{"formula": "cubic MnGe", "sg": "P2_13", "xc": "r²SCAN", "theoretical density [g/cm³]": 7.38, "decomposition energy (negative if stable) [meV/atom]": 88, "cohesive energy (E_coh) [eV per atom]": 3.62, "Fermi-level density of states [per eV per atom]": 0.42}
{"formula": "Ag2HgGeTe2S2", "sg": "C2", "xc": "r²SCAN", "theoretical density [g/cm³]": 6.10, "decomposition energy (negative if stable) [meV/atom]": 54, "cohesive energy (E_coh) [eV per atom]": 2.75}
{"formula": "rhombohedral BiInS2", "sg": "R-3m", "xc": "r²SCAN+rVV10", "theoretical density [g/cm³]": 6.30, "decomposition energy (negative if stable) [meV/atom]": 166, "cohesive energy (E_coh) [eV per atom]": 3.25, "Fermi-level density of states [per eV per atom]": 0.01}
{"formula": "3R-CaGe2", "sg": "R-3m", "xc": "rev-vdW-DF2", "theoretical density [g/cm³]": 4.30, "decomposition energy (negative if stable) [meV/atom]": -43, "Fermi-level density of states [per eV per atom]": 0.17}
{"formula": "orthorhombic SiSe", "sg": "Cmc2_1", "xc": "r²SCAN", "theoretical density [g/cm³]": 3.47, "decomposition energy (negative if stable) [meV/atom]": 54, "cohesive energy (E_coh) [eV per atom]": 3.94}
{"formula": "monoclinic YRuO4", "sg": "P2_1/c", "xc": "r²SCAN", "theoretical density [g/cm³]": 5.88, "decomposition energy (negative if stable) [meV/atom]": -33, "cohesive energy (E_coh) [eV per atom]": 5.93}
{"formula": "tetragonal TiV2", "sg": "I4/mmm", "xc": "r²SCAN", "theoretical density [g/cm³]": 5.38, "decomposition energy (negative if stable) [meV/atom]": -17, "cohesive energy (E_coh) [eV per atom]": 4.69, "Fermi-level density of states [per eV per atom]": 1.02}
{"formula": "cubic V3Fe", "sg": "Pm-3n", "xc": "GGA-PBEsol", "theoretical density [g/cm³]": 7.17, "decomposition energy (negative if stable) [meV/atom]": -41, "Fermi-level density of states [per eV per atom]": 0.86}
{"formula": "monoclinic BaBi2O4", "sg": "C2/m", "xc": "r²SCAN", "theoretical density [g/cm³]": 6.82, "decomposition energy (negative if stable) [meV/atom]": -29, "cohesive energy (E_coh) [eV per atom]": 4.40}
{"formula": "cubic Sc4GeTe3", "sg": "Pm-3m", "xc": "r²SCAN+rVV10", "theoretical density [g/cm³]": 5.49, "decomposition energy (negative if stable) [meV/atom]": 87, "cohesive energy (E_coh) [eV per atom]": 4.77, "Fermi-level density of states [per eV per atom]": 0.42}
{"formula": "rhombohedral Ti5Al2C3", "sg": "R-3m", "xc": "r²SCAN", "theoretical density [g/cm³]": 4.16, "decomposition energy (negative if stable) [meV/atom]": 0, "cohesive energy (E_coh) [eV per atom]": 6.19, "Fermi-level density of states [per eV per atom]": 0.31}
{"formula": "orthorhombic BaYCuS3", "sg": "Cmcm", "xc": "r²SCAN", "theoretical density [g/cm³]": 4.61, "decomposition energy (negative if stable) [meV/atom]": -59, "cohesive energy (E_coh) [eV per atom]": 5.14}
{"formula": "ScHfTi6N8", "sg": "Fm-3m", "xc": "r²SCAN", "theoretical density [g/cm³]": 6.46, "decomposition energy (negative if stable) [meV/atom]": 48, "cohesive energy (E_coh) [eV per atom]": 6.74, "Fermi-level density of states [per eV per atom]": 0.42}
{"formula": "tetragonal BeSnP2", "sg": "I-42d", "xc": "r²SCAN+rVV10", "theoretical density [g/cm³]": 4.00, "decomposition energy (negative if stable) [meV/atom]": 0, "cohesive energy (E_coh) [eV per atom]": 3.91}
{"formula": "tetragonal MgInGaS4", "sg": "I-4", "xc": "r²SCAN+rVV10", "theoretical density [g/cm³]": 3.46, "decomposition energy (negative if stable) [meV/atom]": 39, "cohesive energy (E_coh) [eV per atom]": 3.86}
{"formula": "rhombohedral BaZnOTe", "sg": "R3m", "xc": "r²SCAN", "theoretical density [g/cm³]": 5.53, "decomposition energy (negative if stable) [meV/atom]": 34, "cohesive energy (E_coh) [eV per atom]": 4.00}